Calculated properties

1. Si2H6* decomposition to SiH3SiH2* and H* on the (0001) face of ruthenium carrying 2.5 acetylacetonate groups per square nanometer, 1.59 nm² cell, acac: acetylacetonate: optB88-vdW//rev-vdW-DF2 (remark: the same calculation in rev-vdW-DF2 missed its lab check on clean surfaces' barriers; an adsorbate has partly split) reverse barrier referenced to the products adsorbed separately 0.11 eV
2. the reaction SiH3Cl* → SiH2Cl* + H* on Co/Si-terminated CoSi(100) precovered with 0.6 iPr-dad per nm², 1.56 nm² cell, iPr-dad: 1,4-diisopropyl-1,4-diazabutadiene: optB88-vdW//rev-vdW-DF2 (remark: the same calculation in rev-vdW-DF2 missed its lab check on clean surfaces' barriers) reverse barrier referenced to the products adsorbed separately 0.52 eV, saddle-point energy with respect to the gaseous reactant -1.32 eV